{"compound": "TiB₂", "space_group": "No. 191", "system": "neutral vacancy on the titanium sublattice (VTi), removed Ti referred to the pure element", "method": "RPBE on rescaled r2SCAN geometries", "remark": "not checked against measurements", "E_f [eV]": 4.94}
{"compound": "surface decomposition of SiCl₂F₂* to SiCl₂F* + F* on the Si termination of NiSi₂(111)", "method": "harmonic transition-state theory on r2SCAN+rVV10//rev-vdW-DF2", "remark": "the same calculation in rev-vdW-DF2 missed its lab check on barriers; DFT didn't follow the whole path", "log10(k_f/s⁻¹) at 200 °C": 0.7, "log10(k_f/s⁻¹) at 300 °C": 2.7, "log10(k_f/s⁻¹) at 400 °C": 4.1, "log10 of the reverse rate constant in s⁻¹ at 300 °C, per site at unit coverages": -4.1, "log10 of the reactive sticking probability at 300 °C": -10.7}